{"compound": "ordered Hf0.5Zr0.5B", "space_group": "Amm2, #38", "method": "isotropic Eliashberg theory in PBEsol", "superconducting critical temperature T_c from the isotropic Eliashberg equations [K]": 0.7}
{"compound": "HfRh6Si4", "space_group": "P-6m2, #187", "method": "isotropic Eliashberg theory in PBEsol", "superconducting critical temperature T_c from the isotropic Eliashberg equations [K]": 0.0}
{"compound": "Cd2La4Sr", "space_group": "I4/mmm, #139", "method": "isotropic Eliashberg theory in PBEsol", "superconducting critical temperature T_c from the isotropic Eliashberg equations [K]": 5.6}
{"compound": "HfN", "space_group": "P63/mmc, #194", "method": "isotropic Eliashberg theory in PBEsol", "superconducting critical temperature T_c from the isotropic Eliashberg equations [K]": 0.2, "observed": "HfN (Fm-3m): superconducting temperature 6.2 K"}
{"compound": "Ge2LiP2", "space_group": "R-3m, #166", "method": "isotropic Eliashberg theory in PBEsol", "superconducting critical temperature T_c from the isotropic Eliashberg equations [K]": 1.3}
{"compound": "CaP2Rh2", "space_group": "I4/mmm, #139", "method": "isotropic Eliashberg theory in PBEsol", "superconducting critical temperature T_c from the isotropic Eliashberg equations [K]": 1.7}
{"compound": "Li2Zr2P3", "space_group": "R-3m", "method": "isotropic Eliashberg theory in PBEsol", "superconducting critical temperature T_c from the isotropic Eliashberg equations [K]": 0.2}
{"compound": "rock salt STb", "method": "isotropic Eliashberg theory in r2SCAN", "superconducting critical temperature T_c from the isotropic Eliashberg equations [K]": 3.3}
{"compound": "InPb2Tl", "space_group": "P4/mmm, #123", "method": "isotropic Eliashberg theory in PBEsol", "superconducting critical temperature T_c from the isotropic Eliashberg equations [K]": 3.9}
{"compound": "Nb3Bi", "space_group": "Pm-3n", "method": "isotropic Eliashberg theory in PBEsol", "superconducting critical temperature T_c from the isotropic Eliashberg equations [K]": 0.3, "observed": "superconducting temperature 3.05 K (β-W type, phase formed at 32 kbar and 900 °C)"}
{"compound": "AcAu", "space_group": "Pm-3m", "method": "isotropic Eliashberg theory in PBEsol", "superconducting critical temperature T_c from the isotropic Eliashberg equations [K]": 1.1}
{"compound": "AcBi2Pb", "space_group": "P4/mmm, #123", "method": "isotropic Eliashberg theory in PBEsol", "superconducting critical temperature T_c from the isotropic Eliashberg equations [K]": 3.0}
{"compound": "RaSr3", "space_group": "Pm-3m, #221", "method": "isotropic Eliashberg theory in PBEsol", "superconducting critical temperature T_c from the isotropic Eliashberg equations [K]": 0.0}
{"compound": "CdRhSb", "space_group": "F-43m, #216", "method": "isotropic Eliashberg theory in PBEsol", "superconducting critical temperature T_c from the isotropic Eliashberg equations [K]": 2.4}
{"compound": "BaPdSn3", "space_group": "I4mm", "method": "isotropic Eliashberg theory in r2SCAN", "superconducting critical temperature T_c from the isotropic Eliashberg equations [K]": 0.0}
{"compound": "CaH", "space_group": "P4/nmm, #129", "method": "isotropic Eliashberg theory in r2SCAN", "superconducting critical temperature T_c from the isotropic Eliashberg equations [K]": 0.0}
{"compound": "A15 SbTa3", "method": "isotropic Eliashberg theory in PBEsol", "superconducting critical temperature T_c from the isotropic Eliashberg equations [K]": 0.0, "observed": "superconducting temperature 0.7 K (A15)"}
{"compound": "δ-AuSn", "space_group": "P63/mmc, #194", "method": "isotropic Eliashberg theory in PBEsol", "superconducting critical temperature T_c from the isotropic Eliashberg equations [K]": 0.4, "observed": "superconducting temperature 1.25 K (B8_1)"}
{"compound": "Ag2LaSi2", "space_group": "I4/mmm, #139", "method": "isotropic Eliashberg theory in r2SCAN", "superconducting critical temperature T_c from the isotropic Eliashberg equations [K]": 0.0}
{"compound": "AuBaRa", "space_group": "R3m, #160", "method": "isotropic Eliashberg theory in PBEsol", "superconducting critical temperature T_c from the isotropic Eliashberg equations [K]": 0.0}
{"compound": "AuRa", "space_group": "Pm-3m, #221", "method": "isotropic Eliashberg theory in PBEsol", "superconducting critical temperature T_c from the isotropic Eliashberg equations [K]": 0.9}
{"compound": "Ga2Ge2K", "space_group": "I4/mmm, #139", "method": "isotropic Eliashberg theory in PBEsol", "superconducting critical temperature T_c from the isotropic Eliashberg equations [K]": 0.5}
{"compound": "LiMgRhSn", "space_group": "F-43m, #216", "method": "isotropic Eliashberg theory in PBEsol", "superconducting critical temperature T_c from the isotropic Eliashberg equations [K]": 0.0}
{"compound": "K2In7", "space_group": "P-3m1", "method": "isotropic Eliashberg theory in PBEsol", "superconducting critical temperature T_c from the isotropic Eliashberg equations [K]": 2.6}
{"compound": "Cu2Se2Tl", "space_group": "I4/mmm, #139", "method": "isotropic Eliashberg theory in r2SCAN", "superconducting critical temperature T_c from the isotropic Eliashberg equations [K]": 0.0}
{"compound": "IIr2La2", "space_group": "R-3m, #166", "method": "isotropic Eliashberg theory in PBEsol", "superconducting critical temperature T_c from the isotropic Eliashberg equations [K]": 0.3}